First-principles data

r2SCAN predicts that tetragonal Co3Fe8MnNi4 in P4mm has an electronic DOS in a window of about ±0.4 eV centered on the Fermi energy of 0.734 states/eV per atom, a DOS spin polarization near EF of -50.19 % and a maximum site-projected spin moment of 2.914 μ_B.